According to r²SCAN ΔSCF on r²SCAN+rVV10 geometries, a surface Si atom (bonded to 2 Si, and to F and N of the adsorbate; 0.4 Å below the adsorbate-free surface's top heavy atom) beside reacted NF3 (split into N (on Si) and 3 × F (on Si)) on bare Si(100), with buckled dimers (p(2×2)) (coverage 0.85 per nm²) (remark: other products may be lower) has an EB(Si 2p3/2) (adsorbate-free surface E_vac = 0, calibrated to one experimental line) of 105.87 eV, a Si 2p3/2 chemical shift referenced to the substrate's own Si 2p3/2 line of 1.63 eV, a Si 2p3/2 initial-state shift vs. the substrate line of 0.99 eV and a final-state relaxation term in BE(Si 2p3/2) − BE(substrate Si 2p3/2) of 0.64 eV.